Crystal; Space group; Theory; Result; measured
57R-CSi; #160; DFT-r2SCAN; "frequency of the most intense Raman mode 790 cm^-1; percent area of the most intense Raman band 33; scattering efficiency of the most intense Raman band 49 ×10⁻⁹ per cm per sr; total Raman efficiency S_tot 150 ×10⁻⁹ per cm per sr; directionally averaged high-frequency permittivity 6.61"; CSi (phase not stated): electronic permittivity 6.52 (300 K)
Hf2ZrN (hafnium zirconium nitride); #65; DFT-r2SCAN; "per cent change in a-axis length for a unit-cell volume change of 1 per cent 0.38; relative change in lattice constant b (%) for a volume expansion of 1% 0.34; percent change in lattice parameter c per 1% change in volume 0.28"; -